Simulation summary

When a neutral selenium vacancy (site 1 of 2) in trigonal Ge$_6$S$_3$Se$_2$Te [P3m1] (36-atom cell, from the pure elements) is calculated with DFT (PBE) (remark: doubtful: it includes the strain energy of another functional's geometry), the ΔE$_f$ is 2.1 eV. When a neutral lithium interstitial in cubic carbon [Fd$\bar{3}$m] (32-atom cell, from the pure elements) is calculated with PET-OMat-S+D3(BJ) (machine-learned potential), the ΔE$_f$ is 4.0 eV. We ran PW91 on a neutral sulfur-on-tantalum antisite defect in a sheet of TaZrS$_4$ (36-atom cell, from the pure elements) (remark: doubtful: it includes the strain energy of another functional's geometry) and found that its ΔE$_f$ is 4.9 eV. We ran DFT-LDA on a neutral copper vacancy (site 2 of 2) in monoclinic AlCu$_2$ScO$_4$ [P2/m] (32-atom cell, from the pure elements) and found that its ΔE$_f$ is 1.2 eV. We ran DFT-LDA on a neutral oxygen vacancy (site 2 of 4) in monoclinic ordered Zr$_{0.25}$Hf$_{0.75}$O$_2$ [P2/m] (24-atom cell, from the pure elements) and found that its ΔE$_f$ is 7.5 eV. When a neutral P vacancy (next to 1 Al and 3 Ga) in Ga3Al3P2As4 [P3m1] (36-atom cell, from the pure elements) is calculated with PET-OMat-S (machine-learned potential), the ΔE$_f$ is 3.3 eV. We ran revTPSS on a neutral aluminum vacancy (site 2 of 3) in hexagonal Al$_5$W [P6$_3$22] (36-atom cell, Al-rich) (remark: doubtful: it includes the strain energy of another functional's geometry) and found that its ΔE$_f$ is 2.4 eV. We ran vdW-DF-cx on a neutral copper interstitial in trigonal PtSnSSe$_3$ [P3m1] (24-atom cell, from the pure elements) (remark: doubtful: it includes the strain energy of another functional's geometry) and found that its ΔE$_f$ is 0.8 eV.